Computed values

Calculations on the reaction O-H* + MoO2Cl2 → O-MoO2Cl* + HCl at a full inhibitor layer of hexafluoroacetylacetone (enol) (bound by Hhfac + OH* → C5HO2F6* + H2O; 2.7 per nm²) on amorphous Al$_2$O$_3$ with 7.2 OH/nm² (1.11 nm² surface unit cell, gas-phase pressure of 10 Pa) with transition-state theory on ωB97M-V//r2SCAN+rVV10 (remark: not checked against measurements; one patch of a glass that a learned potential made; the slab has a lower form; with estimated vibrations) yield a lg(r$_{net}$ / s⁻¹) per site, competing pathways excluded, T = 250 °C of -7.4, a lg(r$_{net}$ / s⁻¹) per site, competing pathways excluded, T = 400 °C of -6.0 and a lg(r$_{net}$ / s⁻¹) per site, competing pathways excluded, T = 550 °C of -5.0. With r²SCAN, we obtain for V_O near the interface of orthorhombic Hf$_{0.5}$Zr$_{0.5}$O$_2$ with its (100) face on amorphous SiO$_2$ (0.7 Å into the amorphous SiO2 from interface 2, at a site bonded to 1 Hf + 1 Si, Fermi level at the VBM of orthorhombic Hf0.5Zr0.5O2, against O2 molecules) (remark: one site in one model; includes a wider rearrangement of the stack; not checked against measurements) a defect formation energy in charge state 0 of 4.51 eV. With r²SCAN, we obtain for an In atom (with a share of the trapped electrons; neighbours O at 2.15, 2.17, 2.19 and 2.36 Å; nearest metal In at 3.11 Å; 3.06 Å from the defect) at interstitial H (charge -1; as a hydroxyl; nearest metals Zn at 2.4 Å, In at 2.6 Å, In at 2.7 Å, In at 2.7 Å and In at 2.8 Å) in amorphous 5:1:3 indium-gallium-zinc oxide (remark: not checked against measurements; a learned potential made the glass; it may ionize in a larger cell; metals trap two of the electrons, and in HSE06 such forms are almost never as stable as charge +1; without the cell's charged background, about 0.2 eV higher per unit of positive charge; with the core hole its sign may differ) an initial-state In 1s core-level binding energy shift relative to the In average in the defect-free film of 0.21 eV and an initial-state chemical shift of the In 1s XPS binding energy from the same atom's defect-free value of 0.48 eV. With rev-vdW-DF2, we obtain for C-covered Ru(10$\bar{1}$1) surface (atomic C adlayer) (supercell area of 0.93 nm²) (remark: lies above a mixture of thinner and denser layers in rev-vdW-DF2) an average formation energy per adsorbate with respect to CH$_4$ and H$_2$ gases, 9.7 adsorbates/nm² of 1.47 eV. Calculations on the isolated neutral Mo–Hf diatomic system (head-on approach along the lowest potential curve found, at the stated c.m. energy) with scalar-relativistic MP2 (remark: not checked against measurements; lacks spin-orbit coupling, which matters here; far from CCSD(T), as second order isn't enough) yield a minimum interatomic separation R$_{min}$ in a collision at 3 eV of 1.599 Å, a minimum interatomic separation R$_{min}$ in a collision at 10 eV of 1.500 Å and a minimum interatomic separation R$_{min}$ in a collision at 30 eV of 1.350 Å. Calculations on the gas-phase dissociation Ir(Me-amd)⁺ → Ir + Me-amd⁺ (rearranged) (Me-amd: N,N'-dimethylacetamidinato) with ωB97M-V//ωB97X-D3(BJ) (remark: not checked against measurements; includes a large, rough spin-orbit shift) yield a dissociation energy D_0 of 5.10 eV. Calculations on single Na atom on freestanding monolayer h-BN with one N vacancy (adsorption from the upper side, 71 sheet atoms per supercell) with r2SCAN+rVV10 yield an E$_{HOMO}$ vs. vacuum level on the side with the atom of -3.19 eV and a lowest unoccupied eigenvalue aligned to the electrostatic vacuum potential on the atom's side of -1.45 eV. With r2SCAN + defect scattering theory, we obtain for Rh vacancy in RhAl (Pm-3m) (remark: not checked against measurements; may not be converged with the cell's size) a Δρ$_0$/c in the dilute limit of 5.18 μΩ cm per at.%.